Simulation summary

compound  system  theory  remark  domain-wall energy per unit length (negative when stripes are favoured) [meV/Å]  maximum polar displacement within a domain as a fraction of the single-domain value
uncharged 180° wall between polar domains in NbOI2-structured monolayer TiOI2  started between two chains, two walls per 2 cells  DFT-PBEsol  not checked against measurements; the wall may be at a saddle, and functionals differ widely  0.63  0.99
uncharged 180° domain wall in an NbOI2-type monolayer of NbOClBr (Cl and Br on alternate bridges, with the metals paired across Cl)  started within a pair of chains, two walls per 2 cells  DFT-PBEsol  not checked against measurements; the wall may be at a saddle, and functionals differ widely  1.01  0.95